The F_i–Nb_Zr center in monoclinic zirconium dioxide (charge +1, spin 1/2, about C1 symmetry, nucleus: Nb with 7 O at 1.91 to 2.33 Å, part of the defect, 3.91 Å from the atom with the most spin) was studied in DD-PBE0 on HSE06 geometries (remark: a lower, rearranged state exists), where its net spin within the atom's Voronoi cell equals 0.000 electrons.

The Zn_Ga–Ge_Ga center in monoclinic gallium(III) oxide (charge +1, spin 1/2, on the Ga site with 4 O at a mean 1.84 Å and the Ga site with 4 O at a mean 1.84 Å, about C1 symmetry, nucleus: Ga with 6 O at 1.93 to 2.07 Å, 2.03 Å from the atom with the most spin) was studied in DD-PBE0 on HSE06 geometries, where its net spin within the atom's Voronoi cell equals -0.005 electrons.

The N_i–Ta_Hf center in monoclinic hafnia (space group P2_1/c) (charge +1, spin 1/2, about C1 symmetry, nucleus: O with 2 Hf at 2.07 Å and 1 Ta at 2.09 Å, 2.61 Å from the atom with the most spin) was studied in r²SCAN on HSE06 geometries (remark: this charge is never the stable one), where its net spin within the atom's Voronoi cell equals 0.029 electrons.

A W_Ga center in zincblende gallium phosphide (charge +1, spin 1, about Td symmetry, nucleus: P with 4 Ga at 2.35 to 2.37 Å, 5.94 Å from the atom with the most spin, mean of 12 alike) was studied in r²SCAN on HSE06 geometries, where its net spin within the atom's Voronoi cell equals 0.005 electrons.

Within r²SCAN on HSE06 geometries, the Mg_Si–Mg_Si center in 4H-silicon carbide (4H polytype, charge 0, spin 2, on the hexagonal site of Si and the quasi-cubic site of Si, about C1 symmetry, nucleus: C with 2 Si at 1.81 to 1.82 Å and 2 Mg at 2.06 to 2.09 Å, with the most spin) (remark: a state with opposed spins is lower; the ground state is unsure) is found to have a net spin within the atom's Voronoi cell of 0.664 electrons.

A Mo_Al center in wurtzite aluminum nitride (charge +1, spin 1, about C3v symmetry, nucleus: Mo with 4 N at 1.96 to 2.06 Å, part of the defect and with the most spin) was studied in r²SCAN on HSE06 geometries, where its net spin within the atom's Voronoi cell equals 1.527 electrons.

F on O's site next to F on O's site in cubic Y2O3 (space group Ia-3) (charge -1, spin 1/2, about C1 symmetry, nucleus: Y with 6 O at 2.24 to 2.37 Å, 3.74 Å from the atom with the most spin) was studied in PBEsol on HSE06 geometries, where its net spin within the atom's Voronoi cell equals 0.115 electrons.

Within r²SCAN on HSE06 geometries, the Ti_Hf–N_O center in hafnium silicate (space group I4_1/amd) (charge 0, spin 1/2, about Cs symmetry, nucleus: Ti with 7 O at 2.01 to 2.27 Å and 1 N at 2.06 Å, part of the defect, 2.06 Å from the atom with the most spin) is found to have a net spin within the atom's Voronoi cell of -0.025 electrons.